DFT results

With r2SCAN ΔSCF on r2SCAN+rVV10 geometries, we obtain for an N atom (bonded to 2 C and In, and to Ga of the surface) of intact adsorbed In(NMe2)3 on bare a-InGaZnO$_4$ surface (adsorbate coverage of 0.86 per nm²) (remark: not checked against measurements; one small patch, and a learned potential made the glass) a core-level N 1s binding-energy shift (relative to N bonded to 2 C and In in gaseous In(NMe2)3) of 0.96 eV, an initial-state part of the N 1s shift (relative to N bonded to 2 C and In in gaseous In(NMe2)3) of 2.14 eV and a final-state (screening) part of the N 1s shift (relative to N bonded to 2 C and In in gaseous In(NMe2)3) of -1.18 eV.